Calculated properties

Task: estimate the DD-RSH-CAM result for interstitial Li (Li_i) in orthorhombic GeAsSe [Pnna] (remark: this charge state isn't settled).
Answer: d_NN(Li–Se) at q = +1 2.53 Å, d_NN(Li–Se) at q = -1 2.53 Å and d_NN(Li–Se) at q = -2 2.52 Å

Task: estimate the HSE06 hybrid DFT result for V_O–N complex near the a-HfO2/a-InGaZn4O7 interface (z = 1.0 Å into amorphous HfO2, with z = 0 at interface 1) (remark: one site in one model; the defect moves or rebonds away from this site; a lower structure may be missing; includes a wider rearrangement of the stack; not checked against measurements).
Answer: nitrogen binding energy (positive when bound, relative to the free atom) for E_F at the top of the valence band of amorphous InGaZn4O7 6.66 eV and detachment energy of nitrogen as a free atom when the Fermi level lies at midgap of amorphous InGaZn4O7 2.95 eV

Task: estimate the optB88-vdW//rev-vdW-DF2 result for MoO2Br2* → MoO2Br* + Br* on the Si-terminated Mo3Si(110) surface with 7.4 CH3/nm² preadsorbed (in-plane cell area 1.35 nm²) (remark: the same calculation in rev-vdW-DF2 missed its lab check on clean surfaces' barriers; the surface itself rearranges; the layer rearranges into a higher form than its reference, and a lower one may exist; the layer has a lower arrangement that the search missed).
Answer: transition-state energy relative to the adsorbed reactant 0.53 eV

Q: What does PBEsol on rescaled r²SCAN geometries give for a free-standing 1.16 nm diameter [110] nanowire of AuAl2 [Fm-3m] (25 atoms per repeat, as Al16Au9, 300 K, current along the wire) (remark: not checked against measurements)?
A: The ballistic conductance for a Fermi level shift of -0.2 eV is 9.21 G₀, the ballistic conductance for a Fermi level shift of -0.1 eV is 8.88 G₀, the ballistic conductance for a Fermi level shift of +0.1 eV is 8.96 G₀ and the ballistic conductance for a Fermi level shift of +0.2 eV is 8.70 G₀.

Task: estimate the LAK ΔSCF on r²SCAN geometries result for an O atom (neighbours Zn at 1.97 Å (which has 5 O), Ga at 1.97 Å (4 O), In at 2.19 Å (3 O), In at 2.22 Å (6 O); 3.6 Å from the defect) at an O vacancy (charge 0; the missing O was bonded to 3 In; nearest metals In at 1.5 Å, In at 2.3 Å, In at 2.8 Å, In at 3.8 Å and In at 3.9 Å) in amorphous oxide with a metal composition of In:Ga:Zn = 4:1:1 (remark: not checked against measurements; a learned potential made the glass; includes a lasting rearrangement of the glass).
Answer: O 1s core-level binding energy shift relative to the O average in the defect-free film -0.03 eV

Task: estimate the HSE06 on r²SCAN geometries result for an O atom (neighbours Ga at 1.75 Å (which has 3 O), In at 2.15 Å (5 O), In at 2.26 Å (7 O); 2.79 Å from the defect) at an O vacancy (charge +2; the missing O was bonded to 2 Ga; nearest metals Ga at 2.2 Å, Ga at 2.7 Å, Ga at 2.9 Å, In at 3.4 Å and In at 3.5 Å) in amorphous indium-gallium oxide (1:2 In:Ga) (remark: such values missed their lab check; a learned potential made the glass).
Answer: C_Q (e²qQ/h) of ¹⁷O 7.00 MHz and asymmetry parameter of the nuclear quadrupole interaction 0.56

Q: What does B3LYP-D4/C-PCM give for the cleavage of the Si–N bond by aqueous HF2⁻ in the SiF3-NHSi(CH3)3 cluster model of SiCN (extra explicit waters: 3, etchant: 1 M, mechanism: associative) (remark: this method missed its lab check; ωB97M-V's Si-N barriers are far below those from measured etch rates)?
A: The free energy difference at 25 °C between the two points that fix the ωB97M-V barrier (upper minus lower) is 38.7 kJ mol⁻¹.

Q: What does r²SCAN+rVV10 give for the reaction Al-N + NH3 → Al-NH2 + H-N of one molecule with one Al-N bond in glassy Al3O3N (at one 1.91 Å bond picked as typical, with the attacked Al bonded to 1 O and 3 N, and the leaving N to 4 Al at angles of 87°, 113° and 114° to the bond, at the transition state) (remark: a learned potential made the glass; other bonds change too; the attacked bond doesn't fully break)?
A: The magnitude of the imaginary frequency with all other glass atoms fixed is 319 cm⁻¹, the distance between the attacked Al and the leaving N is 2.09 Å, the Al–N distance (attacked atom to the molecule's N) is 2.13 Å, the distance d(N–H) between the molecule's N and the H being transferred is 1.51 Å and the leaving N–transferred H separation is 1.15 Å.

Task: estimate the r²SCAN molecular dynamics result for the recoil ejection of SiBr from the surface of H-passivated Si(111) (one H per top-layer Si) after substitution of Br for H at 7.8 nm⁻² (recoil: 16.16 eV to whole SiBr, direction: outward normal, Si-Si bonds to surface: 3, depth of group's Si below highest atom: 2.23 Å, cell: 1.15 nm², temperature: 0 K, one trajectory).
Answer: change in SiBr height from 0 to 9.69 fs 0.52 Å, change in SiBr height from 0 to 19.92 fs 1.03 Å, change in SiBr height from 0 to 30.5 fs 1.53 Å, change in SiBr height from 0 to 41.6 fs 2.01 Å, change in SiBr height from 0 to 55.24 fs 2.56 Å and change in SiBr height from 0 to 67.69 fs 3.04 Å

Q: What does HSE06 hybrid DFT give for the near-interfacial Ti_Si defect with H incorporated in Si4O5N2-on-Si(001) (3.1 Å deep in Si, measured from interface 1) (remark: one site in one model)?
A: The M_tot (spin) for charge state 0 is 1 Bohr magnetons and the largest atomic Hirshfeld spin population, on Ti, charge state 0 is 0.85 Bohr magnetons.

Task: estimate the r²SCAN+rVV10//rev-vdW-DF2 result for the reaction AlH3(N(CH3)3)* → AlH2(N(CH3)3)* + H* on Al-terminated Al3Ta(110) precovered with 17.2 Al per nm² (in-plane cell area 1.4 nm²) (remark: the same calculation in rev-vdW-DF2 missed its lab check on clean surfaces' barriers; the clean surface's value is doubtful).
Answer: change in apparent activation energy relative to the clean surface, both measured from the gas phase 1.00 eV

Task: estimate the r²SCAN+rVV10 result for a neutral Si atom on In's site in adsorbate-free InAs(110) (A = 1.57 nm² per surface cell) (remark: this method missed its lab check; may include the trapping of the dopant's carrier).
Answer: segregation energy, 6th atomic layer → first (top) atomic layer (negative = favourable) -0.53 eV, ΔE_seg(L6→L2), negative for favourable segregation -0.35 eV, segregation energy from the sixth atomic layer to the third atomic layer, negative if favourable -0.18 eV and fourth-layer segregation energy, referenced to the sixth layer, negative if favourable -0.03 eV

Q: What does ωB97M-V/C-PCM//B3LYP-D4 give for HBr attack on an AlCl2(H2O)-AsH2 cluster representing AlAs with Al–As bond rupture in aqueous medium (pathway via initial coordination of the entering group to the metal, an alternative to the lowest one located, 3 additional explicit waters, preassembled etchant at 1 mol/L) (remark: this method missed its lab check; the metal has fewer neighbors than in many solids, so may react far more easily than its film; the metal may hold too few waters; ωB97M-V's barriers on metals are below measured ones)?
A: The Δ‡G at 25 °C (greatest increase from the reactants or any preceding local minimum) is 46.0 kJ mol⁻¹.

Q: What does r²SCAN+rVV10 give for the etch reaction ScF3(s) + 3 Hacnac(g) → Sc(acnac)3(g) + 3 HF(g) (acnac = 4-iminopent-2-en-2-olate) of ScF3 bulk [Pm-3m]?
A: The net reaction energy per atom removed is 3.42 eV.

Task: estimate the HSE06 on r²SCAN geometries result for a Ga atom (bonded to 5 O; 3.81 Å from the defect) at interstitial H (charge -1; as a hydroxyl; nearest metals Ga at 2.3 Å, Zn at 2.6 Å, Ga at 2.6 Å, In at 2.8 Å and Zn at 2.9 Å) in amorphous oxide with a metal composition of In:Ga:Zn = 1:4:1 (remark: such values missed their lab check; a learned potential made the glass; metals trap two of the electrons, and in HSE06 such forms are almost never as stable as charge +1; includes a lasting rearrangement of the glass).
Answer: ⁷¹Ga C_Q -10.5 MHz

Task: estimate the DD-r²SCAN + one-dimensional multiphonon theory with HSE06 coupling result for a Tc substitutional on Ti (Tc_Ti) in rutile (TiO2) (total magnetic moment 2 μB for q = -1 and 3 μB for q = -2) (remark: depends on the cell's size; from an extrapolated curve; such values missed their lab check badly, and real capture can be far faster).
Answer: direct multiphonon-emission cross section for conduction-band electron capture at 300 K, q = -1 1.5e-15 cm²

Q: What does r²SCAN+rVV10 give for an unsupported 6-cation-layer slab model of the rutile (P42/mnm) TiO2 (110) surface (2×1 cell, bare, 1 Sr_Ti + 1 V_O per 38 Å² cell, dopants in the second cation layer) (remark: not checked against measurements)?
A: The solution energy (taking up rock-salt SrO and giving off rutile TiO2) is 0.749 eV per Sr and the dopant-induced shift in the vacuum-level step ΔE_vac (dopant side minus far side) is 0.34 eV.

Q: What does RPBE//rev-vdW-DF2 give for the Mo(C6H6)(a) → Mo(a) + C6H6(a) step on the Mo(321) slab with a pre-existing O adlayer of 16.2 atoms per nm² (in-plane cell area 1.11 nm²) (remark: the surface itself rearranges; the layer rearranges into a higher form than its reference, and a lower one may exist; a lower path may have been missed; only an estimate, as no saddle converged; the top lies below the separated reactants or products)?
A: The transition-state energy relative to the separately adsorbed products is -0.40 eV.

Q: What does rev-vdW-DF2 give for the reaction Al(Cp)* → Al* + (Cp)* on Al/Cu-terminated θ-CuAl2(101)?
A: The Al-C separation at the saddle point for the dissociating bond is 2.43 Å, the ν‡ (magnitude of the imaginary frequency, fixed slab) is 48 cm⁻¹, the net atomic Bader charges summed over the adsorbate in the transition state is -0.16 e and the ZPE(TS) − ZPE(reactant state) is -0.04 eV.

Task: estimate the LAK on r²SCAN geometries result for an O atom (neighbours Zn at 1.93 Å (which has 5 O), In at 2.09 Å (5 O), In at 2.12 Å (4 O), Zn at 2.36 Å (4 O); 4.39 Å from the defect) at an O vacancy holding one H (charge 0; as H on metal; the missing O was bonded to 3 In; nearest metals In at 2.0 Å, In at 2.2 Å, In at 2.3 Å, Zn at 3.1 Å and In at 3.1 Å) in non-crystalline InGaZnO4 (remark: not checked against measurements; a learned potential made the glass; the structure isn't a minimum in HSE06; it may ionize in a larger cell; this form is never the stable one in HSE06).
Answer: A_iso(¹⁷O) -56.7 MHz, smallest-magnitude principal value of the ¹⁷O hyperfine tensor -46.9 MHz, ¹⁷O hyperfine principal value (intermediate in magnitude) -47.5 MHz and principal value of A(¹⁷O) with the largest magnitude -75.6 MHz

Task: estimate the r²SCAN+rVV10 with PBEsol's Born charges and ε∞ result for Er-substituted rutile TiO2 with interstitial hydrogen (16-f.u. supercell, 1 Er_Ti, 1 H_i) (lowest in energy of the configurations sampled, zero-stress P1 structure, undistorted rutile axes a ≤ b, monodomain at 0 K with strain held fixed) (remark: this method missed its lab check; the rutile cell can't hold a distortion that may lower it; the cell is polar, so this may be a frozen ferroelectric's response; undoped rutile TiO2 comes out much too soft).
Answer: mean static relative permittivity 230, static relative permittivity along the a axis 177, b-axis static dielectric constant 213 and static dielectric constant along c 301

Q: What does CCSD(T)//ωB97X-D3(BJ) give for the gas-phase dissociative electron attachment e⁻ + MgCl(OtBu) → Mg(OtBu) + Cl⁻ (remark: not checked against measurements)?
A: The thermodynamic threshold (T = 0 K) is 1.27 eV.

Q: What does HSE06 hybrid DFT give for W on Ga's site in zinc-blende GaAs [F-43m] (in its lowest form at each charge) (remark: the spin is unsure)?
A: The thermodynamic transition level ε(0/-1) relative to the valence band maximum at a hydrostatic volumetric strain of -1.5% is 1.329 eV and the (0/-1) transition level above the valence band maximum under -2% biaxial (001) in-plane strain, for the lowest-energy orientation is 1.275 eV.

Q: What does LAK on r²SCAN geometries give for an O atom (bonded to 4 Zn; 3.72 Å from the defect) at an O vacancy (charge 0; the missing O was bonded to 1 Ga and 2 Zn; nearest metals Ga at 1.5 Å, Zn at 1.5 Å, Zn at 2.2 Å, Zn at 3.2 Å and Zn at 3.6 Å) in amorphous gallium-zinc oxide (1:5 Ga:Zn) (remark: such values missed their lab check; a learned potential made the glass)?
A: The C_Q (e²qQ/h) of ¹⁷O is 1.73 MHz.